Calculated properties

Crystal  Space group  Case  Functional  Remark  Result
hexagonal ScInS2  P63/mmc  Sb substitutional on S, on 1 of 16 sublattice sites  r2SCAN meta-GGA  doubtful: the cells may differ in a second way, such as a distortion that only some of them made, so their differences needn't come from the stated change  lattice constant a 3.742 Å; c-axis lattice parameter 15.48 Å; average bond length at the dopant site (3 nearest neighbors) 3.060 Å; atomic volume change ΔΩ/Ω0 4.139 %
NaLa2FeO6  R-3  -  optB86b-vdW+U  -  max. atomic spin moment ms 2.851 μ_B
orthorhombic Sn2STe  Pmc21  Cl substitutional on Te, on 1 of 8 sublattice sites  MACE-MPA-0 (machine-learned potential)  -  substitutional energy -0.95 eV
monoclinic Mg5MnS6  C2/m  -  mTASK  -  max. atomic spin moment ms 4.620 μ_B
orthorhombic Sc2Ag2Al (100)  Cmmm  8.8 Å thick  r2SCAN meta-GGA  -  theoretical energy band gap 0.00 eV
TaPt  -  film, in (110) orientation,, ~9 Å slab cut parallel to the {11-22} planes of the hexagonal parent structure  GGA-PBEsol  -  theoretical energy band gap 0.00 eV
tetragonal V5RhPt4  P4/mmm  -  r2SCAN meta-GGA  -  density of states within about 0.2 eV of the Fermi energy 0.710 states/eV per atom
monoclinic WMoSe2Te2  Cm  -  evGW0@PBEsol  -  theoretical energy band gap 1.20 eV